First-principles data

| Crystal | Theory | Remark | Young's modulus of elasticity [GPa] | Average atomic coordination | Mean bond distance [Å] | E$_{form}$ [eV/atom] | Pressure [GPa] |
|---|---|---|---|---|---|---|---|
| amorphous silicon-carbon (22 at.% Si and 78 at.% C, ρ = 2.014 g/cm³) | r2SCAN+rVV10 | a learned potential made the glass | 159.406 | 3.232 | 1.679 | 0.581 | -3.535 |